Simulation summary

We ran r2SCAN on WAlGe in F222, no. 22 and found that its first-neighbor distance r(Al–Ge) is 2.59 Å, its first-neighbor distance r(W–Al) is 2.62 Å and its first-neighbor distance r(W–Ge) is 2.63 Å.
When AgBi2RuO6 in R3, no. 146 is calculated with r2SCAN, the B/G is 5.81, the longitudinal sound velocity vL is 3.49 km s⁻¹, the sound velocity vT (shear mode) is 1.31 km s⁻¹, the mean sound velocity vm is 1.48 km s⁻¹, the Debye characteristic temperature is 183 K and the minimum lattice thermal conductivity κ_min is 0.58 W m-1 K-1.
We ran r2SCAN on niobium subnitride in Pnnm, no. 58 and found that its mean interband ε″ (800–2500 nm) is 30.
We ran HSE06 on ordered CdBr0.5Cl1.5 in Pm, no. 6 and found that its computed Eg^dir is 4.39 eV and its computed band-gap energy (incl. SOC) is 4.30 eV.
When CeCuMgS3 in P2_1/m, no. 11 is calculated with r2SCAN, the magnetization is 0.098 T.
We ran r2SCAN on SrMnPoO6 in P312, no. 149 and found that its hole effective mass mh* in the (001) plane is 18 m_0 and its hole mass parallel to the c-axis is 12 m_0.
When L10 NiCu is calculated with r2SCAN, the unscreened Drude plasma energy is 6.39 eV, the minimum Drude plasma frequency over polarization directions is 6.13 eV, the lowest plasmon energy ħω_pl is 4.84 eV, the width of the transparency window above the plasmon is 0.00 eV, the plasmonic quality factor −ε1/ε2 at 633 nm is 0.41 and the absorptance averaged over the solar spectrum in the opaque limit is 32 %.
When ZrZn in Pm-3m, no. 221 is calculated with r2SCAN, the B/G is 2.17, the longitudinal sound velocity vL is 5.12 km s⁻¹, the sound velocity vT (shear mode) is 2.74 km s⁻¹, the mean sound velocity vm is 3.06 km s⁻¹, the Debye characteristic temperature is 345 K and the minimum lattice thermal conductivity κ_min is 0.85 W m-1 K-1.
When MgMn4O4F6 in P1, no. 1 is calculated with r²SCAN+U, the first-neighbor distance r(Mn–F) is 1.87 Å, the first-neighbor distance r(Mn–O) is 1.87 Å and the first-neighbor distance r(Mg–F) is 1.92 Å.
When BaNiSn2Ge in I4mm, no. 107 is calculated with r2SCAN, the reflectance at 450 nm is 54 %, the reflectance at 550 nm is 57 %, the reflectance at 633 nm is 59 % and the reflectance at 650 nm is 59 %.
We ran r²SCAN+U shifted to the HSE06 gap on brownmillerite Sr2Mn2O5 in Ima2, no. 46 and found that its long-wavelength limit of the optical refractive index n∞ is 2.13, its high-frequency dielectric constant is 4.54, its refractive index at a wavelength of 589 nm is 2.46, its Δn(λ → ∞) is 0.090, its birefringence at a wavelength of 589 nm is 0.332 and its direct absorption edge (α = 1 μm⁻¹) is 2.16 eV.
When La6IrP2Se3 in C2/m, no. 12 is calculated with r²SCAN+rVV10, the P 3p electron count per atom (filled states) is 3.8, the P 3p-band center vs. EF (occupied states) is -2.53 eV, the Se 4p electron count per atom (filled states) is 4.5 and the Se 4p-band center vs. EF (occupied states) is -3.96 eV.
When Nb2VFe3 in R-3m, no. 166 is calculated with r2SCAN, the magnitude of e²qQ/h at the V site is 2.02 MHz, the maximum vanadium nuclear quadrupole resonance (NQR) frequency is 0.434 MHz, the Vzz(Fe) is -2.93 ×10²¹ V/m² and the asymmetry parameter of the electric field gradient at Fe is 0.14.
We ran r²SCAN+U on Lu2NiMnO6 in P2_1/c, no. 14 and found that its density-of-states mass of conduction electrons is 3.2 m_0, its effective density of states in the conduction band at 300 K is 1.5e+20 per cm³, its energy distance to the next-lowest conduction band with the same spin orientation is 0.00 eV, its absolute energy difference between the majority- and minority-spin conduction band edges is 0.78 eV, its hole eff. mass is 3.4 m_0 and its hole DOS mass mdh is 3.2 m_0.
We ran r2SCAN on NiPtCu in Imm2 and found that its average net Bader charge per Ni atom is 0.33 e, its average net Bader charge per Pt atom is -0.58 e and its average net Bader charge per Cu atom is 0.26 e.
We ran r2SCAN on RbK2OF in P21/m and found that its volume per atom is 22.4 Å3/atom.